Relaxed structures from a DFT study of interstitial H at the Sb core of the 90° Shockley partial in GaSb (F-43m)

They can include metastable forms and reference structures, such as a clean host or a free molecule. Learned potentials proposed many of the starting structures, and made any amorphous part.

The defect in the dipole's cell (Ga288HSb288, charge -2, net moment 1 μB), relaxed in r2SCAN:
577
Lattice="21.2393 -21.3152 0.0118 23.7565 21.3152 -0.032 0 0 17.3492" pbc="T T T"
Sb 22.114 -18.216 0.012
Ga 24.587 -17.314 0.01
Sb 24.483 -14.657 0.005
Ga 19.457 -13.776 0.008
Sb 11.872 -11.133 0.011
Sb 19.431 -11.111 0.006
Ga 21.942 -10.221 0.002
Sb 21.98 -7.561 0.005
Ga 24.487 -6.663 0
Ga 31.917 -6.704 0.004
Ga 9.307 -6.629 0.012
Sb 31.977 -4.067 0.014
Sb 39.245 -4.14 0.024
Sb 9.219 -3.963 0.015
Sb 24.606 -4.005 0.004
Ga 4.159 -3.106 0.013
Ga 19.655 -3.123 -0.001
Ga 27.114 -3.097 -0.005
Sb 20.003 -0.474 0
Sb 41.437 -0.484 0.01
Sb 27.4 -0.446 -0.006
Ga 1.262 0.444 0.038
Ga 22.517 0.444 -0.012
Sb 38.301 2.982 -0.016
Sb 22.842 3.092 -0.003
Sb 30.38 3.09 0
Sb 15.51 3.23 -0.003
Ga 32.984 3.911 0.037
Ga 17.99 4.047 -0.002
Ga 25.366 4 0
Sb 33.057 6.6 0.014
Sb 18.063 6.679 -0.004
Sb 25.493 6.659 -0.004
Ga 28.014 7.546 0.001
Ga 35.602 7.475 -0.016
Ga 20.549 7.554 -0.009
Sb 20.577 10.198 -0.008
Sb 28.059 10.209 -0.007
Ga 15.61 11.055 0.004
Ga 23.063 11.099 -0.014
Ga 30.577 11.095 0.002
Sb 15.589 13.688 0.031
Sb 23.032 13.753 -0.018
Sb 30.557 13.764 -0.012
Ga 18.073 14.548 0.001
Ga 25.521 14.65 -0.018
Sb 25.424 17.306 -0.023
Ga 20.427 18.167 -0.012
Ga 34.457 -3.214 0.096
Sb 3.799 -0.449 0.1
Ga 8.607 0.428 0.074
Ga 38.937 0.363 0.069
Sb 34.816 -0.62 0.305
Ga 14.944 0.67 0.342
Ga 12.657 0.661 1.34
Sb 13.23 -3.873 1.999
Sb 37.492 -0.584 2.041
Sb 11.87 3.153 2.021
Sb 28.188 -14.62 2.15
Sb 30.629 -11.09 2.138
Ga 13.175 -6.564 2.089
Ga 15.858 -3.057 2.141
Sb 31.024 -0.48 2.129
Ga 7.027 4.056 2.119
Ga 14.28 4.147 2.129
Sb 36.869 6.522 2.146
Ga 9.414 7.599 2.092
Ga 24.144 18.185 2.148
Sb 18.369 -18.214 2.171
Ga 20.857 -17.308 2.177
Sb 20.741 -14.654 2.173
Ga 15.636 -13.827 2.176
Ga 23.234 -13.764 2.17
Sb 15.642 -11.133 2.166
Sb 23.196 -11.108 2.168
Ga 33.13 -10.272 2.151
Ga 10.62 -10.183 2.183
Ga 18.165 -10.227 2.177
Ga 25.686 -10.205 2.169
Sb 18.208 -7.552 2.184
Sb 25.715 -7.555 2.167
Sb 33.124 -7.649 2.153
Sb 10.637 -7.481 2.173
Ga 35.595 -6.774 2.228
Ga 20.736 -6.672 2.177
Ga 28.21 -6.669 2.157
Sb 5.466 -3.969 2.191
Sb 20.861 -4.009 2.186
Sb 28.304 -4.016 2.16
Ga 38.017 -3.168 2.156
Ga 23.388 -3.106 2.173
Ga 30.797 -3.137 2.17
Ga 7.973 -3.024 2.228
Sb 23.671 -0.452 2.187
Sb 16.407 -0.44 2.242
Ga 18.899 0.432 2.203
Ga 26.197 0.464 2.162
Ga 42.582 0.459 2.174
Sb 34.252 2.966 2.218
Sb 4.593 3.098 2.168
Sb 19.14 3.088 2.169
Sb 26.598 3.106 2.174
Ga 36.91 3.798 2.155
Ga 21.636 3.988 2.171
Ga 29.163 3.983 2.186
Sb 21.759 6.643 2.162
Sb 29.272 6.652 2.173
Sb 14.346 6.757 2.161
Ga 31.821 7.507 2.196
Ga 16.843 7.558 2.164
Ga 24.256 7.553 2.164
Sb 16.855 10.188 2.168
Sb 24.305 10.212 2.159
Sb 31.859 10.2 2.171
Ga 19.338 11.064 2.167
Ga 26.808 11.114 2.16
Sb 19.312 13.703 2.171
Sb 26.793 13.776 2.155
Ga 21.778 14.624 2.155
Ga 29.3 14.682 2.16
Sb 21.681 17.273 2.15
Sb 23.832 20.846 2.168
Sb 35.583 -4.148 2.277
Ga 5.102 0.457 2.252
Sb 7.691 -0.358 2.414
Ga 33.541 0.361 2.395
Sb 12.668 -0.386 3.87
Ga 12.084 -2.983 4.223
Ga 38.801 0.413 4.154
Ga 10.666 4.112 4.22
Sb 10.652 6.74 4.246
Sb 22.119 -18.21 4.349
Ga 24.594 -17.309 4.349
Sb 16.966 -14.667 4.338
Sb 24.476 -14.659 4.341
Ga 19.474 -13.772 4.341
Ga 26.954 -13.766 4.333
Sb 11.878 -11.128 4.345
Sb 19.444 -11.111 4.34
Sb 26.906 -11.12 4.332
Ga 14.389 -10.178 4.324
Ga 21.952 -10.223 4.338
Ga 29.389 -10.245 4.315
Sb 21.99 -7.564 4.339
Sb 29.386 -7.614 4.325
Sb 14.41 -7.481 4.299
Ga 31.886 -6.83 4.319
Ga 24.493 -6.661 4.336
Sb 31.89 -4.216 4.313
Sb 39.231 -4.066 4.325
Sb 24.611 -4.007 4.336
Ga 4.13 -3.117 4.349
Ga 27.117 -3.108 4.329
Sb 27.375 -0.455 4.333
Sb 41.346 -0.474 4.294
Ga 29.877 0.425 4.295
Ga 1.278 0.456 4.344
Sb 15.426 3.096 4.275
Sb 22.848 3.094 4.342
Sb 38.326 3.053 4.31
Sb 8.201 3.227 4.324
Ga 17.914 3.971 4.329
Ga 25.37 4.007 4.339
Ga 40.829 3.987 4.305
Sb 18.031 6.624 4.328
Sb 25.503 6.67 4.332
Ga 20.522 7.515 4.331
Ga 35.621 7.481 4.319
Ga 13.126 7.606 4.329
Ga 28.024 7.57 4.331
Sb 13.12 10.227 4.331
Sb 20.566 10.164 4.328
Sb 28.083 10.24 4.326
Ga 15.622 11.043 4.341
Ga 23.049 11.083 4.328
Ga 30.608 11.148 4.327
Sb 23.024 13.737 4.324
Sb 30.623 13.835 4.321
Ga 18.063 14.604 4.326
Ga 25.51 14.637 4.322
Sb 25.406 17.292 4.319
Ga 20.434 18.186 4.311
Ga 16.955 -6.622 4.352
Ga 9.393 -6.508 4.351
Sb 17.044 -3.949 4.364
Sb 9.421 -3.796 4.356
Ga 34.318 -3.292 4.449
Ga 19.618 -3.099 4.353
Sb 3.784 -0.457 4.357
Sb 19.961 -0.451 4.437
Ga 15.152 0.422 4.392
Ga 22.5 0.445 4.389
Sb 30.419 3.053 4.355
Ga 33.056 3.863 4.409
Sb 33.082 6.57 4.376
Sb 15.608 13.668 4.357
Ga 8.799 0.663 4.689
Sb 33.845 -0.695 4.89
Ga 11.078 0.652 5.694
Sb 31.231 -0.647 6.288
Sb 37.749 -0.497 6.372
Sb 11.814 3.144 6.369
Ga 9.424 7.581 6.437
Sb 18.358 -18.217 6.517
Ga 20.851 -17.317 6.52
Sb 20.736 -14.659 6.516
Sb 28.184 -14.611 6.519
Ga 15.695 -13.763 6.505
Ga 23.231 -13.771 6.514
Sb 15.671 -11.089 6.491
Sb 23.191 -11.114 6.511
Sb 30.632 -11.098 6.481
Ga 10.622 -10.182 6.513
Ga 18.192 -10.21 6.507
Ga 25.681 -10.216 6.5
Ga 33.12 -10.239 6.511
Sb 25.706 -7.567 6.505
Sb 33.116 -7.615 6.515
Sb 10.636 -7.484 6.517
Sb 18.231 -7.546 6.503
Ga 35.611 -6.798 6.535
Ga 20.756 -6.667 6.508
Ga 28.202 -6.696 6.498
Ga 13.171 -6.566 6.49
Sb 28.276 -4.052 6.501
Sb 5.441 -4.002 6.507
Sb 20.882 -4.009 6.505
Sb 13.219 -3.873 6.48
Ga 30.77 -3.241 6.469
Ga 37.982 -3.164 6.474
Ga 7.935 -3.054 6.505
Ga 23.41 -3.107 6.51
Sb 23.744 -0.459 6.529
Ga 26.254 0.467 6.521
Ga 42.557 0.45 6.463
Sb 4.588 3.113 6.512
Sb 19.109 3.081 6.508
Sb 26.607 3.114 6.506
Ga 14.298 4.008 6.461
Ga 21.62 3.974 6.503
Ga 29.163 3.998 6.492
Ga 37.037 3.96 6.5
Ga 7.034 4.069 6.52
Sb 21.75 6.633 6.5
Sb 36.944 6.634 6.489
Sb 14.323 6.658 6.48
Sb 29.272 6.665 6.498
Ga 16.815 7.516 6.494
Ga 24.25 7.542 6.497
Ga 31.813 7.537 6.509
Sb 16.847 10.154 6.502
Sb 24.3 10.201 6.495
Sb 31.856 10.22 6.497
Ga 19.328 11.053 6.488
Ga 26.803 11.099 6.493
Sb 19.309 13.697 6.478
Sb 26.782 13.758 6.489
Ga 21.774 14.632 6.489
Ga 29.285 14.656 6.484
Sb 21.68 17.287 6.482
Ga 24.147 18.199 6.487
Sb 23.854 20.863 6.491
Sb 35.583 -4.174 6.568
Ga 15.811 -3.016 6.557
Sb 7.35 -0.436 6.612
Ga 18.659 0.44 6.596
Ga 4.873 0.452 6.564
Sb 34.514 3.035 6.575
Sb 16.059 -0.355 6.745
Ga 35.291 0.455 6.768
Sb 11.077 -0.416 8.201
Ga 38.901 0.404 8.549
Sb 14.447 -7.529 8.637
Sb 39.229 -4.11 8.619
Ga 11.717 -3.01 8.55
Sb 27.56 -0.454 8.618
Sb 41.401 -0.477 8.64
Ga 30.156 0.443 8.585
Sb 30.465 3.093 8.629
Ga 10.68 4.091 8.558
Sb 10.642 6.719 8.606
Ga 13.125 7.569 8.646
Ga 18.067 14.567 8.637
Ga 20.421 18.174 8.645
Sb 22.113 -18.213 8.696
Ga 24.587 -17.311 8.691
Sb 16.964 -14.658 8.683
Sb 24.483 -14.654 8.684
Ga 19.472 -13.764 8.687
Ga 26.95 -13.716 8.676
Sb 11.88 -11.111 8.687
Sb 19.442 -11.099 8.683
Sb 26.92 -11.075 8.673
Ga 14.403 -10.209 8.665
Ga 21.952 -10.213 8.681
Ga 29.412 -10.199 8.65
Sb 21.991 -7.552 8.683
Sb 29.435 -7.556 8.667
Ga 16.985 -6.657 8.675
Ga 24.5 -6.656 8.679
Ga 31.929 -6.691 8.683
Ga 9.309 -6.629 8.687
Sb 9.22 -3.963 8.692
Sb 17.108 -3.995 8.671
Sb 24.626 -3.997 8.682
Sb 31.98 -4.046 8.677
Ga 4.161 -3.104 8.692
Ga 19.66 -3.117 8.68
Ga 27.142 -3.094 8.674
Sb 20.011 -0.47 8.683
Ga 1.268 0.448 8.728
Ga 22.53 0.443 8.678
Sb 38.333 3.037 8.669
Sb 8.263 3.108 8.658
Sb 22.843 3.092 8.673
Sb 15.507 3.23 8.672
Ga 33.073 3.91 8.689
Ga 25.366 4.002 8.669
Ga 40.828 3.993 8.665
Ga 17.985 4.051 8.674
Sb 33.088 6.604 8.661
Sb 18.059 6.682 8.67
Sb 25.492 6.66 8.668
Ga 28.013 7.547 8.666
Ga 35.624 7.505 8.656
Ga 20.545 7.553 8.664
Sb 13.119 10.198 8.656
Sb 20.578 10.196 8.66
Sb 28.06 10.211 8.664
Ga 15.618 11.027 8.669
Ga 23.062 11.102 8.661
Ga 30.577 11.102 8.666
Sb 15.603 13.652 8.684
Sb 23.033 13.755 8.658
Sb 30.557 13.769 8.659
Ga 25.523 14.653 8.659
Sb 25.426 17.308 8.655
Ga 34.492 -3.274 8.785
Sb 3.802 -0.448 8.784
Ga 8.608 0.429 8.753
Ga 14.94 0.671 9.02
Sb 34.976 -0.678 9.162
Ga 12.655 0.661 10.017
Sb 37.599 -0.698 10.563
Sb 13.231 -3.871 10.676
Sb 11.869 3.152 10.697
Sb 28.187 -14.617 10.828
Sb 15.646 -11.128 10.844
Sb 23.201 -11.105 10.846
Sb 30.624 -11.087 10.818
Ga 33.118 -10.259 10.836
Ga 25.692 -10.198 10.847
Sb 33.112 -7.632 10.848
Sb 25.73 -7.546 10.846
Ga 28.227 -6.654 10.838
Ga 13.176 -6.562 10.767
Sb 28.336 -4 10.843
Ga 38.008 -3.309 10.804
Ga 15.858 -3.056 10.817
Sb 23.746 -0.451 10.845
Sb 31.152 -0.479 10.841
Ga 42.529 0.448 10.831
Ga 26.311 0.45 10.807
Sb 4.594 3.099 10.847
Sb 19.139 3.094 10.843
Sb 26.621 3.103 10.824
Ga 36.887 3.821 10.822
Ga 21.635 3.993 10.842
Ga 29.184 3.97 10.819
Ga 7.027 4.058 10.797
Ga 14.278 4.147 10.805
Sb 36.871 6.539 10.821
Sb 21.757 6.648 10.836
Sb 29.282 6.646 10.822
Sb 14.346 6.756 10.837
Ga 31.824 7.521 10.836
Ga 9.412 7.601 10.77
Ga 16.842 7.557 10.841
Ga 24.256 7.554 10.836
Sb 16.854 10.186 10.846
Sb 24.304 10.213 10.833
Sb 31.859 10.209 10.829
Ga 19.336 11.066 10.827
Ga 26.808 11.112 10.832
Sb 19.306 13.705 10.814
Sb 26.792 13.774 10.831
Ga 21.772 14.628 10.825
Ga 29.3 14.679 10.835
Sb 21.669 17.278 10.814
Ga 24.134 18.188 10.818
Sb 23.795 20.846 10.836
Sb 18.364 -18.218 10.862
Ga 20.854 -17.308 10.864
Sb 20.739 -14.654 10.854
Ga 15.639 -13.822 10.852
Ga 23.234 -13.761 10.85
Ga 10.623 -10.18 10.861
Ga 18.169 -10.224 10.854
Sb 10.638 -7.479 10.851
Sb 18.214 -7.548 10.861
Ga 35.612 -6.86 10.884
Ga 20.743 -6.667 10.854
Sb 35.586 -4.255 10.949
Sb 5.466 -3.971 10.868
Sb 20.875 -4.003 10.862
Ga 23.407 -3.099 10.851
Ga 30.839 -3.128 10.861
Ga 7.972 -3.025 10.905
Sb 16.406 -0.44 10.917
Ga 18.895 0.437 10.877
Ga 5.103 0.457 10.934
Sb 34.242 3.008 10.904
Sb 7.691 -0.36 11.093
Ga 33.629 0.4 11.144
Sb 12.667 -0.386 12.545
Ga 38.632 0.378 12.827
Ga 12.083 -2.983 12.899
Sb 41.26 -0.476 12.944
Sb 15.428 3.096 12.948
Ga 10.667 4.111 12.896
Sb 10.652 6.739 12.921
Sb 22.124 -18.21 13.027
Ga 24.599 -17.302 13.026
Sb 16.938 -14.7 13.018
Sb 24.483 -14.65 13.018
Ga 19.452 -13.791 13.021
Ga 26.962 -13.748 13.01
Sb 11.878 -11.134 13.024
Sb 19.435 -11.125 13.016
Sb 26.925 -11.096 13.01
Ga 14.385 -10.183 13.003
Ga 21.946 -10.228 13.015
Ga 29.408 -10.2 12.994
Sb 21.993 -7.567 13.014
Sb 29.43 -7.558 13.007
Sb 14.41 -7.485 12.976
Ga 24.499 -6.656 13.012
Ga 31.924 -6.703 13.015
Ga 16.955 -6.624 13.027
Ga 9.392 -6.51 13.028
Sb 31.991 -4.065 13.028
Sb 39.254 -4.126 12.986
Sb 24.633 -4 13.012
Sb 17.046 -3.95 13.037
Sb 9.42 -3.798 13.032
Ga 4.122 -3.119 13.023
Ga 19.62 -3.098 13.023
Ga 27.145 -3.094 13.014
Sb 3.766 -0.46 13.029
Sb 27.458 -0.445 13.011
Ga 22.523 0.443 13.034
Ga 1.254 0.451 13.013
Ga 29.983 0.459 13.017
Sb 38.243 3.018 12.992
Sb 22.857 3.094 13.005
Sb 30.401 3.097 13.017
Sb 8.203 3.226 12.999
Ga 40.779 3.946 12.991
Ga 17.915 3.977 13.005
Ga 25.383 4 12.998
Sb 18.031 6.63 13.007
Sb 33.059 6.625 13.029
Sb 25.508 6.664 12.997
Ga 20.521 7.524 13.004
Ga 35.612 7.474 13.003
Ga 13.125 7.605 13.004
Ga 28.032 7.558 12.993
Sb 13.119 10.226 13.005
Sb 20.56 10.175 12.999
Sb 28.085 10.231 12.994
Ga 15.623 11.034 13.025
Ga 23.046 11.085 13.001
Ga 30.609 11.141 12.998
Sb 15.608 13.654 13.048
Sb 23.016 13.74 12.997
Sb 30.623 13.829 12.995
Ga 18.072 14.557 12.987
Ga 25.505 14.637 12.995
Sb 25.396 17.292 12.99
Ga 20.431 18.192 12.978
Ga 34.446 -3.139 13.069
Sb 34.985 -0.574 13.138
Sb 19.976 -0.45 13.097
Ga 15.15 0.422 13.065
Ga 32.994 3.949 13.067
Ga 8.801 0.662 13.365
Ga 11.079 0.653 14.369
Sb 11.816 3.144 15.043
Ga 42.506 0.429 15.127
Ga 14.301 4.006 15.134
Ga 9.426 7.586 15.109
Sb 18.344 -18.232 15.189
Ga 20.84 -17.323 15.191
Sb 20.731 -14.664 15.19
Sb 28.187 -14.608 15.192
Ga 15.63 -13.834 15.182
Ga 23.228 -13.769 15.187
Sb 15.641 -11.14 15.165
Sb 23.195 -11.11 15.185
Sb 30.635 -11.091 15.154
Ga 10.62 -10.188 15.191
Ga 18.165 -10.24 15.18
Ga 25.687 -10.201 15.174
Ga 33.12 -10.228 15.18
Sb 18.218 -7.569 15.175
Sb 33.122 -7.602 15.188
Sb 10.635 -7.488 15.193
Sb 25.723 -7.548 15.181
Ga 35.61 -6.767 15.218
Ga 20.744 -6.68 15.178
Ga 28.22 -6.652 15.175
Ga 13.169 -6.569 15.164
Sb 35.577 -4.146 15.237
Sb 5.438 -4.007 15.179
Sb 20.875 -4.019 15.174
Sb 28.33 -4.001 15.187
Sb 13.219 -3.875 15.154
Ga 38.047 -3.331 15.182
Ga 7.931 -3.055 15.178
Ga 23.404 -3.113 15.176
Ga 30.831 -3.118 15.191
Ga 15.811 -3.016 15.229
Sb 38.014 -0.69 15.17
Sb 23.735 -0.463 15.184
Sb 31.176 -0.48 15.188
Ga 4.87 0.451 15.23
Ga 26.24 0.467 15.166
Sb 34.231 2.958 15.231
Sb 4.593 3.113 15.184
Sb 19.116 3.081 15.178
Sb 26.597 3.113 15.178
Ga 36.861 3.783 15.191
Ga 21.627 3.975 15.171
Ga 29.145 4.006 15.179
Ga 7.038 4.071 15.193
Sb 36.868 6.513 15.17
Sb 21.753 6.636 15.171
Sb 14.326 6.655 15.152
Sb 29.265 6.67 15.175
Ga 16.815 7.522 15.176
Ga 24.256 7.537 15.168
Ga 31.805 7.541 15.194
Sb 16.844 10.161 15.191
Sb 24.301 10.198 15.166
Sb 31.851 10.222 15.177
Ga 19.328 11.054 15.17
Ga 26.805 11.091 15.165
Sb 19.302 13.697 15.167
Sb 26.78 13.753 15.16
Ga 21.767 14.633 15.164
Ga 29.284 14.649 15.158
Sb 21.668 17.288 15.157
Ga 24.137 18.197 15.161
Sb 23.821 20.86 15.156
Sb 7.347 -0.438 15.283
Ga 33.757 0.287 15.309
Ga 18.667 0.44 15.258
Sb 16.064 -0.355 15.414
H 36.4 -0.387 15.655
Sb 11.078 -0.416 16.874
Ga 11.716 -3.011 17.223
Ga 10.681 4.092 17.231
Ga 26.948 -13.719 17.348
Sb 26.917 -11.078 17.346
Ga 14.393 -10.224 17.336
Ga 29.407 -10.204 17.322
Sb 29.426 -7.563 17.339
Sb 14.442 -7.54 17.309
Ga 16.978 -6.665 17.346
Sb 17.103 -4.001 17.342
Ga 29.917 0.458 17.291
Sb 8.265 3.108 17.331
Ga 40.793 3.973 17.325
Sb 10.644 6.72 17.277
Ga 13.128 7.567 17.315
Sb 13.123 10.194 17.319
Sb 16.946 -14.678 17.354
